CGeW2 [P6_3/mmc, No. 194], constrained to the Nb2GeC lattice / r²SCAN+SOC / DOS within ~0.2 eV of EF 0.527 states/eV per atom
AlScZr [P4/nmm, No. 129] / r²SCAN+D3(BJ)-ATM / DOS within ~0.2 eV of EF 0.726 states/eV per atom